Calculated properties

compound, symmetry, experimental value, method, shear modulus G [GPa], tensile modulus [GPa]
Ta2O3(TeO3)2, #14, -, r2SCAN+rVV10, 35, 86
Na3Sr3GaP4, P63mc, -, r2SCAN+rVV10, 27, 66
Fe3Co4Si, R-3m, -, DFT-r2SCAN, 121, 304
TlSe-type InTe, -, -, r2SCAN+rVV10, 15, 38
Pb2MgWO6, Fm-3m, -, DFT-r2SCAN, 72, 185
Ag2CdSiSeS3, Pc, -, r2SCAN+rVV10, 14, 39
cristobalite-type BAsO4, I-4, -, DFT-r2SCAN, 47, 110
Cu2CdSiS4, #31, -, DFT-r2SCAN, 31, 82
Cd3ZnS4, P-43m, -, DFT-r2SCAN, 20, 55
In4GeBi2Te, #121, -, DFT-r2SCAN, 18, 47
Sr4GaSi3, #25, -, DFT-PBEsol, 30, 74
Pt7Cu, #225, -, DFT-r2SCAN, 76, 209
Tl2SiSe3, #2, -, r2SCAN+rVV10, 9, 24
Ni5B3, I4/mcm, -, DFT-r2SCAN, 98, 262
Ti3AlC4, Pm-3m, -, DFT-r2SCAN, 155, 384
double perovskite Ba2NiMoO6, -, -, r2SCAN+U, 77, 195
ZnWO4, P2/c, -, DFT-r2SCAN, 55, 149
PtS, #131, -, DFT-r2SCAN, 36, 99
CdGaBO4, #82, -, DFT-r2SCAN, 51, 137
LiAuS, #70, -, r2SCAN+rVV10, 13, 35
Ba4LaO5, #79, -, DFT-r2SCAN, 39, 99
Sc5In2Bi2, Cmce, -, r2SCAN+rVV10, 34, 88
D03 Ta3W, Fm-3m, -, DFT-r2SCAN, 75, 202
2H-PbI2, #164, "shear modulus = 6.59 GPa (CdI2 type, 298 K, Hill average from single-crystal constants, Brillouin scattering)", r2SCAN+rVV10, 7, 18
HgGa2Se2, #166, -, r2SCAN+D4, 13, 33
LaBN2, #2, -, DFT-r2SCAN, 60, 156
Sc2In3, #83, -, DFT-r2SCAN, 42, 104
Ta6Nb5, #12, -, r2SCAN+rVV10, 52, 144
TiOSe, P213, -, DFT-r2SCAN, 59, 154
Hg2ZnTe2S, Cmc21, -, r2SCAN+rVV10, 17, 47
YZr2N3, P-3m1, -, DFT-r2SCAN, 157, 385
Ta2GaC MAX phase, P63/mmc, -, DFT-r2SCAN, 121.9, 307